non-crystalline Zn2SiO4, reaction Zn-O + H2 → Zn-H + H-O of one molecule with one Zn-O bond, at one 1.94 Å bond picked as typical, with the attacked Zn bonded to 4 O, and the leaving O to 1 Si and 2 Zn at angles of 101° and 134° to the bond
functional: transition-state theory on r2SCAN+rVV10
remark: not checked against measurements; a learned potential made the glass; other bonds change too; reducing the cations instead may be far more favourable; no tunnelling or back reaction
log10 of the pre-exponential factor in s⁻¹ at 25 °C, including the zero-point contribution: 13.3
log10 of the pre-exponential factor in s⁻¹ at 400 °C, including the zero-point contribution: 12.8
log10 of the pre-exponential factor in s⁻¹ at 900 °C, including the zero-point contribution: 12.5

interstitial In atom in densified a-SiO2, charge +1, mean over cells
functional: r2SCAN+rVV10 on r2SCAN geometries
remark: not checked against measurements; the glass is a bond-switching model
energy barrier to migrate 10 Å from the most stable site: 2.34 eV

antiferrodistortive strontium titanium oxide, Cu incorporated on the Ti sublattice (Cu_Ti), net spin 1 μB at charge +2 and 0 μB at charge +1
functional: HISS
remark: a lower electronic state was found; depends on the cell's size; may include a distortion of the host itself; such values missed their lab check
emission linewidth at 0 K for electron capture by the +2 charge state: 0.56 eV

pristine monoclinic HfO2(-111), ligand transfer O* + BBr3 → O-BBr2* + Br*, which hands Br to a top Hf atom (originally bonded to 6 O), 1.31 nm² cell
functional: ωB97M-V//r2SCAN+rVV10
remark: not checked against measurements; a higher saddle may lie on the way; the saddle covers only part of the step
activation barrier in the reverse direction: 0.30 eV

gas-phase reaction MoCp2 + B(OH)(OSiH3)2 → MoH(OB(OSiH3)2)Cp2, second reactant: a molecular model of boron's hydroxyl; surface modeled: silica
functional: PW6B95-D3(BJ)//ωB97X-D3(BJ)
remark: not checked against measurements
activation enthalpy at 298 K relative to the separated reactants on the triplet surface: 89.2 kJ mol⁻¹

aqueous cleavage of the Si-H bond of Si(OSiH3)(SiH3)2-H (a cluster model of silicon's native oxide) by acid hydrolysis with H3O⁺, 3 further explicit waters, etchant at 1 mol/L, direct path with no adduct
functional: r2SCAN-D4/SMD//B3LYP-D4
remark: this method missed its lab check; a structure keeps a stray imaginary mode; probably too high, as the hydronium must stay beside the bond
Gibbs free energy of activation ΔG‡ at 25 °C for the greatest climb from the reactants or any previously reached minimum: 111.7 kJ mol⁻¹
log10 of the pseudo-first-order Eyring rate constant per bond in s⁻¹ at 25 °C and 1 mol/L etchant: -6.8

zinc-blende AlP (space group F-43m), Bi on Al's site
functional: DD-RSH-CAM
ZPL for capture of a valence-band hole (initial charge state 0): 1.49 eV
dFC (hole capture, initial charge state 0): 0.23 eV
mean phonon energy ħω for hole capture at q = 0: 43 meV
classical activation energy for non-radiative capture of a hole by the defect with charge 0: 1.69 eV
PL band maximum ħω_max for radiative capture of a VBM hole in charge state 0: 1.25 eV
free-to-bound emission linewidth at 300 K (hole capture in charge state 0): 0.28 eV

the reaction HfCp2* → Hf(Cp)* + (Cp)* on Hf/N-terminated HfN(100)
functional: r2SCAN+rVV10//rev-vdW-DF2
remark: the same calculation in rev-vdW-DF2 missed its lab check; DFT didn't follow the whole path
forward barrier Ea,fwd, referenced to the adsorbed reactant: 1.11 eV

Si0.5Ge0.5(100)-(2×1), with one H on each dimer atom, etch step (*Ge)2(*GeH)SiH + H2O2(g) → (*Ge)(*GeH)SiH(OH) + *Ge(OH) (H2O2 breaking the Si-Ge back bond), at the Si that starts bonded to H at 1.49, Ge at 2.38, Ge at 2.39 and Ge at 2.45 Å, whose 2.39 Å bond breaks, 1.22 nm² cell
functional: HSE06-D3(BJ)//r2SCAN+rVV10
remark: its k-points omit Γ, so the gap may be too wide; one random arrangement of the alloy
calculated Eg of the thin slab before reaction, surface states included: 2.07 eV
highest occupied level of the slab relative to the vacuum level before reaction: -5.27 eV
lowest unoccupied orbital energy of the initial slab on the absolute vacuum scale: -3.20 eV
calculated HOMO–LUMO gap of the thin slab after the step (including surface states, any gaseous product removed): 2.19 eV
highest occupied orbital energy ε_HOMO of the slab relative to E_vac (post-step, any volatile product removed): -5.22 eV
vacuum-aligned lowest unoccupied level of the product slab, free of gaseous products: -3.03 eV

CoH(PF3)4* → Co(PF3)4* + H* on a CoSi(100) slab (Co/Si-terminated) with a preadsorbed H coverage of 10.2 nm⁻², 1.56 nm² cell
functional: harmonic transition-state theory on RPBE//rev-vdW-DF2
remark: the barrier may be too high, as the path starts above the reactants' lowest state; no saddle, and the path may rise further; may be too fast, as any rise to the separated fragments isn't counted; the reactant is unbound in this method, so this means little
log₁₀ of the forward rate constant kf (s⁻¹) at 200 °C: 0.2
log₁₀ of the forward rate constant kf (s⁻¹) at 300 °C: 2.3
log₁₀ of the forward rate constant kf (s⁻¹) at 400 °C: 3.7

gaseous SiMe2(NMe2)2, name: bis(dimethylamino)dimethylsilane
functional: G0W0@ωB97X-D3(BJ)//ωB97X-D3(BJ)
remark: not checked against measurements
binding energy of occupied level 13 counted down from the HOMO, degenerate levels counted once: 20.1 eV
binding energy of occupied level 14 counted down from the HOMO, degenerate levels counted once: 20.5 eV
binding energy of occupied level 15 counted down from the HOMO, degenerate levels counted once: 21.9 eV
binding energy of occupied level 16 counted down from the HOMO, degenerate levels counted once: 22.7 eV
binding energy of occupied level 17 counted down from the HOMO, degenerate levels counted once: 27.4 eV

free-standing Hf0.5Zr0.5O2 slab (parent phase: tetragonal P42/nmc, orientation: (112), cation layers: 8), indexed on a 3.6 × 3.6 × 5.2 Å cell, Hf and Zr in alternate planes, with 1 HCl taken up on each face per 37 Å² cell
functional: r2SCAN+rVV10
remark: not checked against measurements; it may have no barrier to the lower form; sensitive to the arrangement of H; only metastable
separation of cation layers 1 and 2 (layer 1 at the face with the higher vacuum level): 1.669 Å
separation of cation layers 2 and 3 (layer 1 at the face with the higher vacuum level): 1.890 Å
separation of cation layers 3 and 4 (layer 1 at the face with the higher vacuum level): 1.812 Å
separation of cation layers 4 and 5 (layer 1 at the face with the higher vacuum level): 1.804 Å
separation of cation layers 5 and 6 (layer 1 at the face with the higher vacuum level): 1.817 Å
separation of cation layers 6 and 7 (layer 1 at the face with the higher vacuum level): 1.852 Å